First-principles data

Task: estimate the r²SCAN+rVV10 result for the reaction HfCp(OMe)3 → C8H13HfO3* + H* (by C-H scission, with the H going to the surface's N; HfCp(OMe)3 = (cyclopentadienyl)trimethoxohafnium) on clean TiN(100) (cell footprint 1.16 nm²).
Answer: length of the new H-N bond in the product 1.07 Å

Task: estimate the rev-vdW-DF2 result for the band of the umbrella of CH3 bonded to Si (3 modes per cell) at the reacting site after the step O-H* + SiMe3(NMe2) → O-SiMe3* + HNMe2 on hydroxyl-terminated α-Al2O3(0001) (15.3 μ-OH/nm²) (cell covering 1.4 square nanometres) (remark: not checked against measurements; the product may have lower forms).
Answer: infrared intensity per cell for polarization perpendicular to the surface 25 km/mol